{"formula": "amorphous Al2O3 with 7.2 OH per 100 Å² of surface", "case": "reaction C3H9Si* + H2 → C3H10Si + H* at a full inhibitor layer of (dimethylamino)trimethylsilane (bound by SiMe3(NMe2) + H* → SiC3H9* + C2H7N; 2.7 per nm²), slab cell with a surface area of 1.11 nm²", "xc": "r2SCAN+rVV10", "remark": "one patch of a glass that a learned potential made; the slab has a lower form", "atoms-in-molecules (AIM) charge of the reacting O atom at the transition state [e]": -1.55, "atoms-in-molecules (AIM) charge of the reacting Si atom at the transition state [e]": 2.97}
{"formula": "SiO2 (amorphous, OH surface density 4.1/nm²)", "case": "etch step (*O)3SiF + H2S(g) → (*O)2SiF(SH) + *OH (H2S breaking the Si-O back bond), Si site, starting coordination 1 F (1.58 Å) + 3 O (1.60, 1.61, 1.63 Å), rupture of the 1.63 Å bond, lateral cell area 1.45 nm²", "xc": "r2SCAN+rVV10", "remark": "one patch of a glass that a learned potential made; one site of one small amorphous model; the reference surface relaxed to a lower form; the surface is metastable, as it has a lower form; charges from the smooth valence density", "Bader effective charge of the reacting O atom at the reaction's saddle point [e]": -1.54, "Bader effective charge of the reacting Si atom at the reaction's saddle point [e]": 3.17, "Bader effective charge of the reacting S atom at the reaction's saddle point [e]": -0.50, "Bader effective charge of the reacting H atom at the reaction's saddle point [e]": 0.54}